Computed values

- Rb2SnI2Cl2 (I4/mmm): r2SCAN+rVV10 net moment 0.00 μB/atom
- Co1 K1 O2 (I-42d): r2SCAN+U density 3.45 g/cm³, energy above competing phases 45 meV/atom; vs lab value: Co1 K1 O2 (tetragonal, P4/nmm): density = 3.65 g/cm³ (powder, directly measured, not X-ray density)
- Rh3CdB (Pm-3m): GGA-PBE density 10.12 g/cm³, energy above competing phases 13 meV/atom, cohesive energy 5.04 eV/atom, states at Fermi level 0.93 per eV per atom
- Ho3 Ir1 (Pnma), (010) face: r²SCAN surface energy 1.06 J/m2